First-principles data

formula & symmetry & theory & volume [Å³ per atom] \\
\hline
SrMg$_{2}$Cu & R3m & r²SCAN+SOC & 27.2 \\